Formula; Case; Method; Remark; Energy relative to the wurtzite phase [meV per formula unit]
layered hexagonal AlN alloyed with Y (16.7% of the cation sublattice), flat layers imposed; cell and ions relaxed to zero stress, single Al₄₀Y₈N₄₈ SQS cell; r²SCAN; not checked against measurements; 245.8
layered hexagonal (held flat) AlN with Ca on 8.33% of the cation sites and Ti on 8.33% of the cation sites; stress-free, one quasi-random Al40Ca4Ti4N48 cell; r²SCAN; not checked against measurements; 190.5
B3-type GaN with cation-site occupancies of 16.7% Mg and 16.7% Hf; cell and ions relaxed to zero stress, single Ga₃₂Mg₈Hf₈N₄₈ SQS cell; HSE06 on r²SCAN+rVV10 geometries; not checked against measurements; 31.7
calcium-doped ZnO, rocksalt phase, doping level 50% of cation sites; cell and ions relaxed to zero stress, single Zn₂₄Ca₂₄O₄₈ SQS cell; LDA; the same calculation in r2SCAN+rVV10 missed its lab check; -41.5
strontium-doped zinc blende ZnO, 25 at.% on the cation sublattice; cell and ions relaxed to zero stress, single Zn₃₆Sr₁₂O₄₈ SQS cell; LDA; not checked against measurements; 44.1
layered hexagonal (held flat) GaN with B on 2.08% of the cation sites; stress-free, one quasi-random Ga47BN48 cell; LDA; not checked against measurements; 480.4
scandium-doped zinc blende AlN, 16.7 at.% on the cation sublattice; cell and ions relaxed to zero stress, single Al₄₀Sc₈N₄₈ SQS cell; LDA; not checked against measurements; 72.6
layered hexagonal GaN alloyed with Sc (12.5% of the cation sublattice), flat layers imposed; cell and ions relaxed to zero stress, single Ga₄₂Sc₆N₄₈ SQS cell; HSE06 on r²SCAN+rVV10 geometries; not checked against measurements; 378.0
rock salt GaN with Zn on 12.5% of the cation sites and Hf on 12.5% of the cation sites; stress-free, one quasi-random Ga36Zn6Hf6N48 cell; LDA; the same calculation in r2SCAN+rVV10 missed its lab check; 579.4
layered hexagonal AlN alloyed with Lu (50% of the cation sublattice), flat layers imposed; cell and ions relaxed to zero stress, single Al₂₄Lu₂₄N₄₈ SQS cell; HSE06 on r²SCAN+rVV10 geometries; not checked against measurements; 116.5
ZB GaN:Be,O (2.08% of cations replaced by Be, 2.08% of anions by O); cell and ions relaxed to zero stress, single Ga₄₇BeN₄₇O SQS cell; r²SCAN+rVV10; not checked against measurements; 13.4
neodymium-doped GaN, rocksalt phase, doping level 4.17% of cation sites; cell and ions relaxed to zero stress, single Ga₄₆Nd₂N₄₈ SQS cell; HSE06 on r²SCAN+rVV10 geometries; the same calculation in r2SCAN+rVV10 missed its lab check; 910.5
zinc blende Al0.67Sc0.33N with In on 12.5% of the cation sites; stress-free, one quasi-random Al26Sc16In6N48 cell; LDA; not checked against measurements; 90.2
nonpolar layered hexagonal AlN with its layers held flat and calcium substituting for 8.33% of the cations and oxygen for 8.33% of the anions; cell and ions relaxed to zero stress, single Al₄₄Ca₄N₄₄O₄ SQS cell; r²SCAN+rVV10; not checked against measurements; 206.6
boron-doped zinc blende Ga₀.₇₅Sc₀.₂₅N, 4.17 at.% on the cation sublattice; cell and ions relaxed to zero stress, single Ga₃₄Sc₁₂B₂N₄₈ SQS cell; GGA-PBEsol; not checked against measurements; 39.1
aluminum-doped Ga₀.₇₅Sc₀.₂₅N, rocksalt phase, doping level 16.7% of cation sites; cell and ions relaxed to zero stress, single Ga₂₈Sc₁₂Al₈N₄₈ SQS cell; LDA; the same calculation in r2SCAN+rVV10 missed its lab check; 364.5